First-principles data

Compound  Symmetry  Case  Functional  Remark  Mean transverse strain [%]
InH2F  P4/mmm, #123  uniaxial strain ∥ [001]: +0.75%  r2SCAN  -  -0.062
Ga4In3As3Sb4  R3m, #160  uniaxial strain ∥ [0001]: +1.5%  PBE  -  -0.292
ordered Cd0.5Zn0.5S  P3m1, #156  uniaxial strain ∥ [0001]: -3.6%  PBEsol  -  1.207
PbAuO2  P63/mmc, #194  uniaxial strain ∥ [0001]: +0.8%  PBE  -  -0.433
HfO2  P42/nmc  +1.5% uniaxial strain along [001]  PBEsol  -  -0.158
Sn2AuPd3  P-3m1, #164  uniaxial strain ∥ [1-100]: -1%  PBEsol  -  0.424
β-ZnNi  Pm-3m, #221  uniaxial strain ∥ [001]: -3.6%  PBE  doubtful  1.832
Ga6AlP3As4  R3m  +1.5% uniaxial strain along [11-20]  PBEsol  -  -0.351
Fe7Co4Ni3  P4/mmm  +2% uniaxial strain along [001]  PBE  -  -1.012
Be2KBO3F2  R-3c, #167  uniaxial strain ∥ [0001]: -1.2%  PBEsol  -  0.071
CsScMo2O8  P-3m1  -1% uniaxial strain along [1-100]  PBE  -  0.357
GaInZn3O6  R3m, #160  uniaxial strain ∥ [0001]: +1%  PBE  -  -0.299
wurtzite aluminum nitride  P63mc, #186  uniaxial strain ∥ [0001]: -0.8%  PBE  -  0.164
AlNbTiC  P-3m1, #164  uniaxial strain ∥ [0001]: -3%  r2SCAN  -  0.757
Al3Ga2InN6  P3m1, #156  uniaxial strain ∥ [0001]: -2%  PBEsol  -  0.480
aktashite (Hg3Cu6As4S12)  -  uniaxial strain ∥ [0001]: -2%  PBEsol  -  0.571